First-principles data

An O atom (bonded to 2 Ga and 1 Zn at 1.93 to 1.97 Å) in amorphous InGaZnO4 (defect-free, quenched sample 4) was studied in HSE06 on r²SCAN geometries (remark: such values missed their lab check; a learned potential made the glass), where its ¹⁷O NMR quadrupolar coupling parameter C_Q equals 5.56 MHz.